compound	space group	system	method	remark	surface energy σ [J/m2]
GaZr₂N	R3m	(112̄0)-oriented surface, 4.8 Å film	SevenNet-l3i5 (machine-learned potential)	-	1.42
AlRu₄Ta₃	P4/mmm	(110)-oriented surface, 8.6 Å film	r²SCAN	-	2.45
CuPtLa₂Ge₄	Amm2	(010)-oriented surface, 8.7 Å film	PET-MAD-S 1.6 (machine-learned potential)	-	1.08
Ga₅PAs₂Sb₂	Cm	(010)-oriented surface, 4.1 Å film	r²SCAN	-	0.51
Pt2NiAgAl6	P3m1	(11-20) surface, 4.2 Å film	PET-OMat-S (machine-learned potential)	-	1.22
BiNiTe	P3m1	(112̄0)-oriented surface, 16.0 Å film	LDA	doubtful: it includes the strain energy of another functional's geometry	0.85
Ba2CdZnO2S2	P3m1	(11-20) surface, 4.1 Å film	PBEsol+D3(BJ)	doubtful: it includes the strain energy of another functional's geometry	0.81
La2Pd2O5	P42/m	(101) surface, 8.5 Å film	LAK	doubtful: it includes the strain energy of another functional's geometry	1.40